tetragonal SrHfPt [#129], (100) face, 11.7 Å thick film by SevenNet-0 (machine-learned potential) -> E<sub>surf</sub> 0.72 J/m²
monoclinic Hf<sub>2</sub>PtAu [#11], (010) face, 8.7 Å thick film by r²SCAN -> E<sub>surf</sub> 1.98 J/m²
Ca2Cu3Ga [P63/mmc], (10-10) surface, 4.6 Å film by PET-MAD-S 1.6 (machine-learned potential) -> E<sub>surf</sub> 0.79 J/m²
CaAu3Zn3 [P63/m], (11-20) surface, 8.3 Å film by r²SCAN -> E<sub>surf</sub> 0.92 J/m²
tetragonal HfZrBi [#107], (110) face, 10.6 Å thick film by HISS (remark: doubtful: it includes the strain energy of another functional's geometry) -> E<sub>surf</sub> 1.42 J/m²
W3CrB4 [Imm2], (100) surface, 7.7 Å film by LDA (remark: doubtful: it includes the strain energy of another functional's geometry) -> E<sub>surf</sub> 4.35 J/m²
tetragonal La<sub>2</sub>SbTe<sub>3</sub> [#129], (100) face, 6.6 Å thick film by MACE-MPA-0 (machine-learned potential) -> E<sub>surf</sub> 0.73 J/m²
YFe2Ge2 [I4/mmm], (100) surface, 3.9 Å film by HISS (remark: doubtful: it includes the strain energy of another functional's geometry) -> E<sub>surf</sub> 0.89 J/m²